{"formula": "the gas-phase dissociative ionization e⁻ + Ta(OEt)2 → Ta(OEt)⁺ + OEt + 2 e⁻", "xc": "PBE0-D3(BJ)//ωB97X-D3(BJ)", "remark": "not checked against measurements; a ground state's spin is unsure; a structure keeps a stray imaginary mode", "thermochemical reaction threshold ΔE(0 K) [eV]": 11.46}
{"formula": "the gas-phase ion-pair formation e⁻ + SiMe3(OiPr) → SiMe2(OiPr)⁺ + CH3⁻ + e⁻", "xc": "PBE0-D3(BJ)//ωB97X-D3(BJ)", "remark": "not checked against measurements", "thermochemical reaction threshold ΔE(0 K) [eV]": 9.76}
{"formula": "gas-phase dissociative electron attachment e⁻ + SbH(NHMe)2 → Sb(NHMe)2 + H⁻", "xc": "PBE0-D3(BJ)//ωB97X-D3(BJ)", "remark": "not checked against measurements", "thermochemical reaction threshold ΔE(0 K) [eV]": 2.06}
{"formula": "gas-phase dissociative attachment (e + Al(SiH₃)₂ → SiH₃ + Al(SiH₃)⁻)", "xc": "B2GP-PLYP-D3(BJ)//ωB97X-D3(BJ)", "remark": "not checked against measurements", "thermochemical reaction threshold ΔE(0 K) [eV]": 1.06}
{"formula": "gas-phase dissociative ionization e⁻ + GeMe3(iPr) → GeMe3⁺ + iPr + 2 e⁻", "xc": "PBE0-D3(BJ)//ωB97X-D3(BJ)", "remark": "not checked against measurements", "thermochemical reaction threshold ΔE(0 K) [eV]": 9.26}
{"formula": "dissociative electron capture by gaseous C₂H₅Cl to give CH₃CHCl + H⁻", "case": "parent molecule: chloroethane", "xc": "B2GP-PLYP-D3(BJ)//ωB97X-D3(BJ)", "remark": "not checked against measurements", "thermochemical reaction threshold ΔE(0 K) [eV]": 3.52}
{"formula": "the gas-phase dissociative ionization e⁻ + NF2Cl → NF2⁺ + Cl + 2 e⁻", "xc": "CCSD(T)//ωB97X-D3(BJ)", "remark": "not checked against measurements", "thermochemical reaction threshold ΔE(0 K) [eV]": 13.04}
{"formula": "dissociative electron capture by gaseous InCl(PH₃) to give In(PH₃) + Cl⁻", "xc": "CCSD(T)//ωB97X-D3(BJ)", "remark": "not checked against measurements", "thermochemical reaction threshold ΔE(0 K) [eV]": 0.96}
{"formula": "the gas-phase dissociative ionization e⁻ + MgCl(NHMe) → MgCl + NHMe⁺ (rearranged) + 2 e⁻", "xc": "r2SCAN-D4//ωB97X-D3(BJ)", "remark": "not checked against measurements", "thermochemical reaction threshold ΔE(0 K) [eV]": 9.04}
{"formula": "dissociative electron capture by gaseous GaHI to give GaI + H⁻", "xc": "CCSD(T)//ωB97X-D3(BJ)", "remark": "not checked against measurements", "thermochemical reaction threshold ΔE(0 K) [eV]": 0.31}
{"formula": "gas-phase dissociative ionization e⁻ + HfF4(thf) → HfF4 + THF⁺ + 2 e⁻", "case": "thf: tetrahydrofuran", "xc": "PBE0-D3(BJ)//ωB97X-D3(BJ)", "remark": "not checked against measurements", "thermochemical reaction threshold ΔE(0 K) [eV]": 10.01}
{"formula": "the gas-phase dissociative electron attachment e⁻ + HfCpF → HfCp⁻ + F", "xc": "B2GP-PLYP-D3(BJ)//ωB97X-D3(BJ)", "remark": "not checked against measurements; spin-contaminated", "thermochemical reaction threshold ΔE(0 K) [eV]": 6.66}
{"formula": "reaction Ga(NCO)₃(g) + e⁻ → Ga(NCO)₂⁺(g) + NCO⁻(g) + e⁻", "xc": "r2SCAN-D4//ωB97X-D3(BJ)", "remark": "not checked against measurements", "thermochemical reaction threshold ΔE(0 K) [eV]": 8.83}
{"formula": "the gas-phase dissociative electron attachment e⁻ + GeMeBr → GeMe + Br⁻", "xc": "r2SCAN-D4//ωB97X-D3(BJ)", "remark": "not checked against measurements", "thermochemical reaction threshold ΔE(0 K) [eV]": 0.32}
{"formula": "dissociative attachment process e + NHCl → Cl + NH⁻ in the gas phase", "xc": "ωB97M-V//ωB97X-D3(BJ)", "remark": "not checked against measurements", "thermochemical reaction threshold ΔE(0 K) [eV]": 2.38}
{"formula": "dissociative attachment process e + GeH₂F₂ → F + GeH₂F⁻ in the gas phase", "xc": "PBE0-D3(BJ)//ωB97X-D3(BJ)", "remark": "not checked against measurements", "thermochemical reaction threshold ΔE(0 K) [eV]": 3.39}